4H-SiC, interstitial copper atom, 4H polytype, +1 charge state, free-carrier scattering neglected, directionally averaged
functional: PBEsol (partly with r2SCAN force constants) + T-matrix and Boltzmann transport
remark: the same calculation in r2SCAN missed its lab check on dopants that give free carriers; the defect's scattering is probably a little low; rough, as it's largely extrapolated to long waves; from a small supercell, whose images affect the defect strongly
phonon heat conductivity for 1 × 10²¹ defects per cubic centimeter at 300 K: 65.8 W m-1 K-1